Simulation summary

Crystal	System	Functional	Remark	Onset of the O K-edge absorption (where the cross-section reaches 0.25 Mb) [eV]	Centroid of the O K-edge absorption (over 528 to 548 eV) [eV]	Peak energy of the O K-edge absorption (1st of 3 peaks) [eV]	Peak energy of the O K-edge absorption (2nd of 3 peaks) [eV]	Peak energy of the O K-edge absorption (3rd of 3 peaks) [eV]
InGaZnO4 (amorphous)	O atom (neighbours Zn at 1.88 Å (which has 3 O), Zn at 1.98 Å (4 O), Zn at 2.05 Å (4 O), Zn at 2.12 Å (4 O); 2.34 Å from the defect) at an O vacancy (charge +2; the missing O was bonded to 2 In and 2 Zn; nearest metals Zn at 2.2 Å, In at 2.3 Å, In at 2.4 Å, Zn at 2.5 Å and Zn at 3.4 Å), broadened by 1 eV, energy scale aligned to the experimental peak of ZnO	r2SCAN with half a core hole	such values missed their lab check; a learned potential made the glass	531.42	538.57	534.5	536.9	542.2